Computed values

Q: What does hybrid DFT (HSE06) give for BeCd₂Zn₃Te₆ (beryllium cadmium zinc telluride) (P3m1, No. 156)?
A: The atomic volume is 29.9 Å³ per atom.

Task: estimate the hybrid DFT (HSE06) result for I1 La1 N2 Th1 (P2₁/m, No. 11) (at 2 GPa).
Answer: calculated minimum vertical band gap 3.193 eV